First-principles data

a collision-limit estimate on ωB97M-V//PBE0-D3(BJ) gives the gas-phase reaction SiCl3(OMe) → SiCl2(OMe) + Cl (remark: not checked against measurements) a log10 of an upper bound on the high-pressure rate constant in s⁻¹ (200 °C) of -35.0, a log10 of an upper bound on the high-pressure rate constant in s⁻¹ (300 °C) of -25.8 and a log10 of an upper bound on the high-pressure rate constant in s⁻¹ (400 °C) of -19.4.
a collision-limit estimate on PBE0-D3(BJ) predicts that the gas-phase reaction GeF3(OH) → GeF2(OH) + F (remark: not checked against measurements) has a log10 of an upper bound on the high-pressure rate constant in s⁻¹ (200 °C) of -37.9, a log10 of an upper bound on the high-pressure rate constant in s⁻¹ (300 °C) of -28.2 and a log10 of an upper bound on the high-pressure rate constant in s⁻¹ (400 °C) of -21.4.
a collision-limit estimate on r2SCAN-D4//PBE0-D3(BJ) gives the gas-phase reaction VCl3(OiPr) → VCl3 + OiPr (remark: not checked against measurements) a log10 of an upper bound on the high-pressure rate constant in s⁻¹ (200 °C) of -19.1, a log10 of an upper bound on the high-pressure rate constant in s⁻¹ (300 °C) of -12.4 and a log10 of an upper bound on the high-pressure rate constant in s⁻¹ (400 °C) of -7.6.
a collision-limit estimate on r2SCAN-D4//PBE0-D3(BJ) gives the gas-phase reaction ZrCl2(OH)2 → ZrCl2(OH) + OH (remark: not checked against measurements) a log10 of an upper bound on the high-pressure rate constant in s⁻¹ (200 °C) of -39.2, a log10 of an upper bound on the high-pressure rate constant in s⁻¹ (300 °C) of -29.4 and a log10 of an upper bound on the high-pressure rate constant in s⁻¹ (400 °C) of -22.5.
a collision-limit estimate on PBE0-D3(BJ) gives the gas-phase reaction BH3(NMe3) → BH3 + NMe3 (remark: not checked against measurements) a log10 of an upper bound on the high-pressure rate constant in s⁻¹ (200 °C) of 0.7, a log10 of an upper bound on the high-pressure rate constant in s⁻¹ (300 °C) of 3.8 and a log10 of an upper bound on the high-pressure rate constant in s⁻¹ (400 °C) of 5.9.
a collision-limit estimate on CCSD(T)//PBE0-D3(BJ) gives the gas-phase reaction AlH2(OH) → AlH2 + OH (remark: not checked against measurements) a log10 of an upper bound on the high-pressure rate constant in s⁻¹ (200 °C) of -42.4, a log10 of an upper bound on the high-pressure rate constant in s⁻¹ (300 °C) of -31.9 and a log10 of an upper bound on the high-pressure rate constant in s⁻¹ (400 °C) of -24.6.
a collision-limit estimate on CCSD(T)//PBE0-D3(BJ) gives the gas-phase reaction Ge(MeCp)2 → Ge(MeCp) + MeCp (remark: not checked against measurements) a log10 of an upper bound on the high-pressure rate constant in s⁻¹ (200 °C) of -9.3, a log10 of an upper bound on the high-pressure rate constant in s⁻¹ (300 °C) of -4.1 and a log10 of an upper bound on the high-pressure rate constant in s⁻¹ (400 °C) of -0.5.
a collision-limit estimate on ωB97M-V//PBE0-D3(BJ) predicts that the gas-phase reaction InMe2(OH) → InMe2 + OH (remark: not checked against measurements) has a log10 of an upper bound on the high-pressure rate constant in s⁻¹ (200 °C) of -25.3, a log10 of an upper bound on the high-pressure rate constant in s⁻¹ (300 °C) of -17.8 and a log10 of an upper bound on the high-pressure rate constant in s⁻¹ (400 °C) of -12.5.
a collision-limit estimate on ωB97M(2)//PBE0-D3(BJ) gives the gas-phase reaction MoPhF5 → MoF5 + Ph (remark: not checked against measurements) a log10 of an upper bound on the high-pressure rate constant in s⁻¹ (200 °C) of 3.0, a log10 of an upper bound on the high-pressure rate constant in s⁻¹ (300 °C) of 5.9 and a log10 of an upper bound on the high-pressure rate constant in s⁻¹ (400 °C) of 7.9.
a collision-limit estimate on r2SCAN-D4//PBE0-D3(BJ) predicts that the gas-phase reaction Pt(EtCp)Me3 → PtMe3 + EtCp (remark: not checked against measurements) has a log10 of an upper bound on the high-pressure rate constant in s⁻¹ (200 °C) of -9.1, a log10 of an upper bound on the high-pressure rate constant in s⁻¹ (300 °C) of -3.8 and a log10 of an upper bound on the high-pressure rate constant in s⁻¹ (400 °C) of -0.1.
a collision-limit estimate on CCSD(T)//PBE0-D3(BJ) predicts that the gas-phase reaction MnCp(CO)2(thf) → MnCp(CO)2 + THF (thf: tetrahydrofuran) (remark: not checked against measurements; a ground state's spin is unsure) has a log10 of an upper bound on the high-pressure rate constant in s⁻¹ (200 °C) of 7.6, a log10 of an upper bound on the high-pressure rate constant in s⁻¹ (300 °C) of 9.8 and a log10 of an upper bound on the high-pressure rate constant in s⁻¹ (400 °C) of 11.4.
a collision-limit estimate on ωB97M(2)//PBE0-D3(BJ) gives the gas-phase reaction SiBr → Si + Br (remark: not checked against measurements) a log10 of an upper bound on the high-pressure rate constant in s⁻¹ (200 °C) of -24.7, a log10 of an upper bound on the high-pressure rate constant in s⁻¹ (300 °C) of -17.8 and a log10 of an upper bound on the high-pressure rate constant in s⁻¹ (400 °C) of -13.0.
a collision-limit estimate on ωB97M-V//PBE0-D3(BJ) predicts that the gas-phase reaction SbH2F → SbH2 + F (remark: not checked against measurements) has a log10 of an upper bound on the high-pressure rate constant in s⁻¹ (200 °C) of -30.0, a log10 of an upper bound on the high-pressure rate constant in s⁻¹ (300 °C) of -21.9 and a log10 of an upper bound on the high-pressure rate constant in s⁻¹ (400 °C) of -16.2.
a collision-limit estimate on r2SCAN-D4//PBE0-D3(BJ) gives the gas-phase reaction [CuMe]2 → 2 CuMe (remark: not checked against measurements) a log10 of an upper bound on the high-pressure rate constant in s⁻¹ (200 °C) of 1.9, a log10 of an upper bound on the high-pressure rate constant in s⁻¹ (300 °C) of 4.3 and a log10 of an upper bound on the high-pressure rate constant in s⁻¹ (400 °C) of 6.0.
a collision-limit estimate on PBE0-D3(BJ) gives the gas-phase reaction AlMeF2 → AlMeF + F (remark: not checked against measurements) a log10 of an upper bound on the high-pressure rate constant in s⁻¹ (200 °C) of -52.3, a log10 of an upper bound on the high-pressure rate constant in s⁻¹ (300 °C) of -40.1 and a log10 of an upper bound on the high-pressure rate constant in s⁻¹ (400 °C) of -31.6.
a collision-limit estimate on PBE0-D3(BJ) predicts that the gas-phase reaction Co(dmamp)3 → Co(dmamp)2 + dmamp (dmamp: 1-dimethylamino-2-methyl-2-propoxo) (remark: not checked against measurements; a ground state's spin is unsure) has a log10 of an upper bound on the high-pressure rate constant in s⁻¹ (200 °C) of 3.0, a log10 of an upper bound on the high-pressure rate constant in s⁻¹ (300 °C) of 6.0 and a log10 of an upper bound on the high-pressure rate constant in s⁻¹ (400 °C) of 8.1.